DFT results

LAK on r2SCAN geometries run on am-InGaZnO4, In atom (neighbours O at 2.08, 2.09, 2.18, 2.21 and 2.23 Å; nearest metal Ga at 3.08 Å; 4.6 Å from the defect) at an O vacancy (charge +1; the missing O was bonded to 1 In, 1 Ga and 1 Zn; nearest metals Ga at 1.7 Å, Zn at 2.1 Å, In at 2.4 Å, Zn at 3.0 Å and Ga at 3.5 Å) (remark: a learned potential made the glass; this form is never the stable one in HSE06) finished: local s spin magnetization inside the PAW sphere = 0.001 electrons, np↑ − np↓ within the atomic PAW sphere = 0.001 electrons, atomic d spin population ρd within the PAW radius = 0.001 electrons